DFT results

* scandium arsenide (Sc₇As₉) [Fm-3m]: r²SCAN magnetic moment 0.00 μB per atom
* Y₃NF₆ [Fd-3m]: r²SCAN magnetic moment 0.00 μB per atom
* ThC9 [P-3m1]: r2SCAN+rVV10 magnetic moment 0.00 μB per atom
* iridium indium antimonide (IrInSb) [F-43m]: r²SCAN magnetic moment 0.00 μB per atom
* barium strontium osmium oxide (BaSrOs₂O₆) [P4/mmm]: r²SCAN magnetic moment 0.00 μB per atom
* intermetallic Rh₃Sn₂ [P-6m2]: PBE magnetic moment 0.00 μB per atom
* CsSb₂O₃Br [Fmm2]: r2SCAN+rVV10 magnetic moment 0.00 μB per atom
* magnesium iron oxide (Mg₃Fe₃O₈) [Imm2]: r2SCAN+U magnetic moment 0.29 μB per atom
* Sr3SeCl4 [P21/m]: PBE magnetic moment 0.00 μB per atom
* hexagonal perovskite Ba₅Nb₄O₁₅: r²SCAN magnetic moment 0.00 μB per atom
* intermetallic Sc₂Bi [I4/mmm]: r²SCAN magnetic moment 0.52 μB per atom
* IrTeCl [Pnma]: r2SCAN+D4 magnetic moment 0.00 μB per atom
* YCuCdTe3 [R3m]: r2SCAN+rVV10 magnetic moment 0.00 μB per atom
* manganese nickel silicide (Mn₂NiSi₆) [Pmmm]: r²SCAN magnetic moment 0.00 μB per atom
* beryllium titanium nitride (BeTiN₂) [Pna2₁]: PBE magnetic moment 0.00 μB per atom
* intermetallic TiNbHg₈ [Pm-3m]: r²SCAN magnetic moment 0.55 μB per atom
* Sc2TiPt5 [P4/mmm]: PBE magnetic moment 0.00 μB per atom
* intermetallic Ca₆Lu₃Ir [P6₃/mmc]: r²SCAN magnetic moment 0.19 μB per atom
* copper iron chloride (CuFeCl₆) [P2/m]: r2SCAN+rVV10 magnetic moment 0.88 μB per atom
* thallium fluoride (TlF) [P6₃/mmc]: r2SCAN+rVV10 magnetic moment 0.00 μB per atom
* barium strontium iodide (BaSrI₄) [P4/mmm]: r2SCAN+rVV10 magnetic moment 0.00 μB per atom
* ScCo2Sn [Fm-3m]: r²SCAN magnetic moment 0.00 μB per atom; vs observed: saturation moment per atom = 0.255 μB (at 4.2 or 5 K)
* KCo2S3 [Cmcm]: r²SCAN magnetic moment 0.00 μB per atom
* intermetallic Zr₂Co₁₇ [R-3m]: PBE magnetic moment 1.26 μB per atom